compound, symmetry, functional, average volume per atom [A^3/atom]
Ti2CSi, #31, PET-OMat-S (machine-learned potential), 12.3
Al3Ga2InAs6, #8, GFN1-xTB (tight binding), 22.9
ordered In0.6Ga0.4As0.2Sb0.8, #160, DFT (PBE), 32.5
ZnCdMgTe3, #156, MACE-MPA-0 (machine-learned potential), 33.8